r²SCAN gives Sn substituting for Fe (next to 2 Fe and 6 Si) in Fe2Si in P-3m1 (1 in 24) a largest single-site spin moment (m_max) of 2.778 μ_B.

HSE06 predicts that the point defect As_{O} (3-fold site) in M-type YTaO4 (1-in-16 replacement) (remark: doubtful: differences from other cells or methods may come from unequal k-meshes, smearings or other settings) has a largest single-site spin moment (m_max) of 0.317 μ_B.

r²SCAN gives a (100) film of Eu1 F1 Sb1 Zn1 (roughly 8 Å in thickness, outermost Sb sites occupied by P) a largest single-site spin moment (m_max) of 6.588 μ_B.

r2SCAN+rVV10 predicts that the F3 In1 Mn1(100) surface in No. 12 (10.8 Å thick) (remark: not the ground state) has a largest single-site spin moment (m_max) of 4.359 μ_B.